Task: estimate the HSE06 hybrid DFT result for Ba$_2$ScWO$_6$ in C2/m, no. 12.
Answer: size of the largest magnetic moment inside any tungsten atomic sphere 0.40 μ_B